Calculated properties

Pd, (10-10) film, ~9 Å thick | DFT-PBEsol | workfunction 5.30 eV
ordered Sn₀.₇₅Si₀.₂₅ (I4̄2d), (110) facet, 5.6 Å slab | rev-vdW-DF2 | workfunction 4.31 eV
ordered Mg₀.₅Zn₀.₅Cl₂ (C2/m), Bi_Mg, +1.6% biaxial strain in the (100) plane ({0001} of the parent hexagonal lattice), 1 in 6 substituted | DFT-HSE06 | theoretical largest gap near EF 3.209 eV | theoretical E_LUMO − E_HOMO 1.744 eV | total magnetic moment per cell 1 μB | largest on-site spin moment 0.307 μB
GeSiN₂O (P2₁) | DFT (LDA) (remark: doubtful: it includes the strain energy of another functional's geometry) | heat of formation -1.43 eV/atom